vacuum-separated Hf0.5Zr0.5O2 (101) slab containing 5 cation planes and constructed from the tetragonal structure (space group P42/nmc), indexed using lattice parameters 3.6, 3.6 and 5.2 Å, alternating planes of hafnium and zirconium, uptake of 3 HCl per 45 Å² cell on each face
functional: r²SCAN+rVV10
remark: not checked against measurements; it may have no barrier to the lower form; sensitive to the arrangement of H; only metastable
avg. bond length of H2O bound to 1 cation (higher-E_vac face): 2.18 Å
average partial charge (Bader) on H2O attached to 1 cation on the face where the vacuum level is higher: 0.02 e

unsupported (101) nanosheet comprising 8 cationic layers of orthorhombic Pca21-ZrO2, bulk P along [001], H2O surface density of 3 per 37 Å² on each of the two faces
functional: r²SCAN+rVV10
remark: not checked against measurements; it may have no barrier to the lower form; only metastable
d_avg(H2O–cation) for 1-coordinate H2O at the negative polar surface: 2.35 Å
mean Bader charge on H2O bonded to 1 cation at the negative polar face: 0.00 e